ordered ZnSe0.5Te0.5 (R3m), uniaxial strain ∥ [0001]: +1% / CHGNet 0.3.0 (machine-learned potential) / total energy per atom referenced to zero strain: 0.287 meV atom⁻¹ / uniaxial normal stress (compression negative): 0.303 GPa
ordered Cd0.8Zn0.2Te (Imm2), (001)-plane biaxial strain: -3% / r²SCAN / total energy per atom referenced to zero strain: 9.406 meV atom⁻¹ / half-trace of the in-plane stress tensor (compression negative): -1.462 GPa
LuCsS2 (P63/mmc), (0001) plane strained biaxially by +3%, remaining dimensions unchanged / PBEsol / total energy per atom referenced to zero strain: 15.19 meV atom⁻¹ / half-trace of the in-plane stress tensor (compression negative): 2.991 GPa
ScAl3O6 (R3), +1.2% uniaxial strain along [0001] / rigid-ion Morse (force field) / total energy per atom referenced to zero strain: 1.392 meV atom⁻¹ / uniaxial normal stress (compression negative): 4.103 GPa
ordered Cd0.5Zn0.5O (P-4m2), uniaxial strain ∥ [100]: +1.5% / CHGNet 0.3.0 (machine-learned potential) / total energy per atom referenced to zero strain: 0.809 meV atom⁻¹ / uniaxial normal stress (compression negative): 1.232 GPa
beta-quartz silica, uniaxially strained by +4.5% along [1-100], zero transverse strain / PET-OMat-S (machine-learned potential) / total energy per atom referenced to zero strain: 17.44 meV atom⁻¹ / uniaxial normal stress (compression negative): 8.850 GPa
SnAl2O5 (Cmcm), (001)-plane biaxial strain: -0.8% / rigid-ion Morse (force field) / total energy per atom referenced to zero strain: 1.547 meV atom⁻¹ / half-trace of the in-plane stress tensor (compression negative): -2.891 GPa
Pt2Ni2GeSi3 (Pm), +2% biaxial strain in the (010) plane, other dimensions held / PET-OMat-S (machine-learned potential) / total energy per atom referenced to zero strain: 11.33 meV atom⁻¹ / half-trace of the in-plane stress tensor (compression negative): 6.045 GPa
ordered Hf0.5Ti0.5N (P4/mmm), shear strain of +1.5% between the [110] and [001] directions / SevenNet-0 (machine-learned potential) / total energy per atom referenced to zero strain: 0.600 meV atom⁻¹ / shear stress σs: 1.194 GPa
TiCa2GeN4 (I-4), (001)-plane biaxial strain: -3% / PBE / total energy per atom referenced to zero strain: 7.053 meV atom⁻¹ / half-trace of the in-plane stress tensor (compression negative): -2.274 GPa
zinc-blende gallium nitride (F-43m), (001) plane strained biaxially by +1.5%, remaining dimensions unchanged / LDA (remark: doubtful: it includes the strain energy of another functional's geometry) / total energy per atom referenced to zero strain: 29.17 meV atom⁻¹
InGaN2 (P-4m2), +2% uniaxial strain along [110] / PET-OMAD-S (machine-learned potential) / total energy per atom referenced to zero strain: 2.001 meV atom⁻¹ / uniaxial normal stress (compression negative): 2.445 GPa